Simulation summary

| crystal | symmetry | method | remark | E_form [eV atom⁻¹] |
|---|---|---|---|---|
| TaNbCo3Ni3 | Amm2 | optB88-vdW | doubtful: it includes the strain energy of another functional's geometry | -0.3 |
| cubic Be4FeSi | #216 | RPA@r²SCAN | - | -0.2 |
| trigonal NbWZr2S8 | #156 | rVV10 | - | -1.2 |
| monoclinic YPt5 | #8 | DFT (r2SCAN) | - | -0.7 |